{"formula": "FeMn", "sg": "P4/mmm", "case": "(101) surface, 15.8 Å film", "xc": "PBEsol", "remark": "doubtful", "workfunction [eV]": 5.2}
{"formula": "B20 MnSi(001)", "sg": "#198", "case": "4.5 Å thick", "xc": "BLYP", "workfunction [eV]": 3.8}
{"formula": "La-In compound LaIn3", "case": "(111)-oriented film, thickness ~8 Å, Cd replacing the outermost In atoms", "xc": "rev-vdW-DF2", "workfunction [eV]": 3.3}
{"formula": "TiFe", "sg": "Pm-3m", "case": "(110) surface, 12.4 Å film", "xc": "PBE", "remark": "doubtful", "workfunction [eV]": 4.4}